Calculated properties

Q: What does rev-vdW-DF2 give for Ir(C2H4)2(C5H7O2) on CH3-precovered Ir(211) (6.6 CH3 per nm²) (1.82 nm² cell, acac: acetylacetonate) (remark: this method missed its lab check on clean surfaces)?
A: The adsorption energy (negative if bound) is -0.75 eV.

Q: What does rev-vdW-DF2 give for Al(C2H5)3 adsorbed on Al-terminated γ-TiAl(110) precovered with 2.9 CH3CH(CH3)O per nm² (cell cross-section 1.37 nm^2) (remark: this method missed its lab check on clean surfaces; it may split as it lands)?
A: The adsorption energy (negative if bound) is -1.02 eV.